## bare Rh(111), ordered monolayer of the phosphonic acid C7H9O3P (R-PO(OH)2 → RPO3H* + ½ H2, R = benzyl)
r2SCAN+rVV10 on rev-vdW-DF2 geometries results
remark: this kind of calculation missed its lab check
packing density with the lowest energy per molecule (out of 3.22, 4.02 and 4.6): 3.22 molecules/nm²

## pristine (110) surface of rutile GeO2, ordered monolayer of the amine C18H39N (R-NH2 → RNH2*, R = octadecyl)
rev-vdW-DF2 results
remark: this kind of calculation missed its lab check; sensitive to the slab's thickness; at one density or more, not every molecule is bonded to the surface
packing density with the lowest energy per molecule (out of 2.8, 3.74 and 4.2): 2.80 molecules/nm²